| compound | symmetry | case | method | remark | result | measured |
|---|---|---|---|---|---|---|
| Ca2NI | P63/mmc | - | r2SCAN | - | static dielectric constant 14 | - |
| Zr4Ni4AlGaSb2 | I-4 | - | PET-OMat-S (machine-learned potential) | - | transverse speed of sound in a polycrystal 3.175 km/s; elastic Debye temperature 398.4 K | - |
| HfTaB4 | Immm | - | PBEsol | without LO-TO splitting | highest zone-center phonon frequency 821 cm-1 | - |
| CoInCu2Se4 | I-42m | - | PET-OMat-S (machine-learned potential) | - | bulk modulus 67 GPa | - |
| Hf2ZnGa | P4/mmm | - | MGGAC | - | density of states within about 0.2 eV of the Fermi level 0.724 states/eV per atom; mean Fermi velocity 3.686 10⁵ m/s | - |
| Mg2SeBr2 | P-3m1 | - | r2SCAN+D4 | - | hole mass (harmonic mean over directions) 0.564 m_e | - |
| Ru3Nb2Mg | P4/mmm | - | r2SCAN | doubtful: the average over energy may be far from the value at the Fermi level itself, and can even change the other way | density of states within about 0.2 eV of the Fermi level 0.386 states/eV per atom | - |
| GaZn2Mo | P4/mmm | - | LDA | - | volume 14 Å³/atom | - |
| TaMo2N3 | R32 | - | PET-OMat-S (machine-learned potential) | - | shear modulus (Hill average) 179.9 GPa; Young's modulus (Hill average) 462.9 GPa; elastic constant C11 599.1 GPa; elastic constant C12 220.5 GPa; elastic constant C13 236.9 GPa; elastic constant C33 678.2 GPa | - |
| ordered BaZr0.5Ti0.5S3 | Fm-3m | - | MACE-MPA-0 (machine-learned potential) | - | formation energy -1.7 eV/atom | - |
| TiAg3KSe4 | P-43m | - | DD-r2SCANH | - | theoretical smallest direct gap 3.266 eV | - |
| Al4Zn3Ba | P4/mmm | at the lattice parameters of CaZn3Al4 | LDA | - | density of states within about 0.2 eV of the Fermi level 0.302 states/eV per atom | - |
| TaB | Cmcm | +0.75% uniaxial strain along [001] | HSE06 | - | lowest optical phonon at the zone centre (negative if imaginary) 164.4 cm⁻¹ | - |
| SnZrO4 | I-4m2 | - | PET-OMAD-S (machine-learned potential) | - | volume 14 Å³/atom | - |
| RbMgZnBO3Br2 | R3 | - | LDA+U | - | hole mass (harmonic mean over directions) 1.841 m_e | - |
| ZrIn3Sc3Se8 | R-3m | - | PBEsol | - | bulk modulus 39 GPa | - |
| YLaO2H2 | P-4m2 | superlattice period 2 + 2 | SG4 | - | volume 13 Å³/atom | - |
| PdSrAs | P63/mmc | at the lattice parameters of SrPdP | r2SCAN | - | density of states within about 0.2 eV of the Fermi level 0.502 states/eV per atom | - |
| Sn2OFBr | Cmme | - | r2SCAN+D3(BJ)-ATM | without LO-TO splitting | highest zone-center phonon frequency 429 cm-1 | - |
| ordered Al0.5Ga0.5 | Cm | - | LDA | - | volume 22 Å³/atom | - |
| AlAg2Pd2 | Fmmm | - | HSE06 | - | theoretical band gap 0.0 eV | - |
| Ti2NbMo3N6 | R3 | - | HSE06 | doubtful: it includes the strain energy of another functional's geometry | formation energy -0.9 eV/atom | - |
| ordered Hf0.75Zr0.25IrAs | P-43m | - | PBEsol | - | highest zone-centre vibration of the computed cell 240.1 cm⁻¹; energy of mixing from ZrIrAs and HfIrAs in the F-43m structure -0.388 meV/atom | - |
| AgPdHf2 | P4/mmm | at the lattice parameters of Lu2PdAg | PBEsol | - | density of states within about 0.2 eV of the Fermi level 1.134 states/eV per atom | - |
| ScRhPt2 | P4/mmm | on the lattice of ScRhAu2 | r2SCAN | - | phonon-limited resistivity at 300 K 18 μΩ cm | - |
| Mn2PrGeSi | I4mm | - | HSE06 | doubtful | volume 20 Å³/atom | - |
| bct Sn | I4/mmm | - | vdW-DF3-opt1 | - | theoretical band gap 0.0 eV | Sn (α (gray tin), Fd-3m): band gap 0.0 eV (zero-gap) |
| Pd2Hf | P6/mmm | - | HSE06 | - | volume 17 Å³/atom | - |
| ordered Zn0.8Hg0.2O | I4/m | - | r2SCAN | - | density 8.401 g/cm³; mean distance to the nearest neighbour 2.060 Å; lattice constant a 7.047 Å; lattice constant c 4.316 Å; mean distance from the Zn site to its 6 nearest neighbours 2.175 Å | - |
| SnTaZr2 | Cmcm | - | HISS | - | theoretical band gap 0.0 eV | - |
| ScYCTe | P-6m2 | at the lattice parameters of YScCSe | LDA | - | theoretical band gap 0.0 eV | - |
| Au3Ta | P-6m2 | - | HSE06 | - | density of states within about 0.2 eV of the Fermi level 0.352 states/eV per atom; mean Fermi velocity 7.412 10⁵ m/s | - |